First-principles data

Formula; Space group; Method; Remark; Highest-frequency Γ mode without LO–TO splitting [cm-1]
W₂Ni; Cmmm; HSE; without LO-TO splitting; 228